Calculated properties

formula	symmetry	case	functional	remark	result
ScPt2In	P4/mmm, No. 123	-	HSE06	without LO-TO splitting	highest-frequency Γ mode without LO–TO splitting 300 cm-1
RbLiHgF6	P312, No. 149	-	LDA	-	mean atomic volume 15.8 A^3/atom
ordered Ga0.5Al0.5N	R-3m, No. 166	P = 12 GPa	r2SCAN-L	-	mean atomic volume 8.5 A^3/atom
Pb4ZnSe2Te3	R3m, No. 160	at the lattice parameters of Pb4CdSe2Te3	HSE06	-	calculated minimum direct band gap 1.162 eV